formula	space group	method	result	experimental value
Y12Os2Cu2Ag3	Immm	r2SCAN	E_f -0.2 eV per atom	-
A15 Nb3Al	-	PBE	calculated density 7.24 g/cm³; decomposition energy (negative if stable) 37 meV per atom; E_coh 6.28 eV per atom; N(EF) 1.75 per eV per atom	density = 7.3 g/cm³ (A15)
tetragonal UZr4N5	I4/m	PBE	magnetic moment 0.0 μB/atom	-
trigonal Cs2La2CoS5	P3m1	r²SCAN+rVV10	magnetic moment 0.0 μB/atom	-